{"formula": "ZnO(10-10) (wurtzite, P6_3mc, bare surface)", "case": "reaction Zn* + 2 CH3OH(g) → Zn vacancy holding 2 H + Zn(OCH3)2(g) at a top Zn atom (originally bonded to 3 O), in-plane supercell area: 1.34 nm2", "xc": "rev-vdW-DF2//r²SCAN+rVV10", "remark": "r2SCAN+rVV10 missed its lab check on which materials etch", "ΔE_rxn per atom removed (overall reaction) [eV]": 0.70}
{"formula": "LaF₃(0001)", "case": "reaction La* + 3 F* + C2H6(g) → La vacancy + LaF2(C2H5)(g) + HF(g) at a top La atom (originally bonded to 9 F), in-plane supercell area: 1.33 nm2", "xc": "RPBE//r²SCAN+rVV10", "remark": "r2SCAN+rVV10 missed its lab check on which materials etch", "ΔE_rxn per atom removed (overall reaction) [eV]": 5.84}
{"formula": "bare monoclinic ZrO2(-111)", "case": "reaction Zr* + 4 Hhfac(g) → Zr vacancy holding 4 H + Zr(hfac)4(g) at a top Zr atom (originally bonded to 6 O), 1.33 nm² cell", "xc": "r²SCAN+rVV10", "remark": "this method missed its lab check on which materials etch", "ΔE_rxn per atom removed (overall reaction) [eV]": -3.08}
{"formula": "bare hexagonal La2O3(0001)", "case": "reaction La* + 3 Hacac(g) → La vacancy holding 3 H + La(acac)3(g) at a top La atom (originally bonded to 6 O), 1.20 nm² cell", "xc": "ωB97M-V//r²SCAN+rVV10", "remark": "r2SCAN+rVV10 missed its lab check on which materials etch", "ΔE_rxn per atom removed (overall reaction) [eV]": -2.03}